Calculated properties

transition-state theory on optB88-vdW//r2SCAN+rVV10 gives Mo(CO)6 adsorbed on a full inhibitor layer of butanoic acid (bound by nPrCOOH + NH2* → C4H7O2* + NH3; 4.3 per nm²) on a-Si<sub>3</sub>N<sub>4</sub> surface bearing 4.3 NH<sub>2</sub> groups and 4.3 NH groups per nm² (1.16 nm² cell, gas at 10 Pa) (remark: not checked against measurements; one patch of a glass that a learned potential made; the slab has a lower form; with estimated vibrations) a log10 of the fractional coverage of physisorbed or chemisorbed intact molecules in equilibrium with the gas at 250 °C, not counting reactions of -6.9.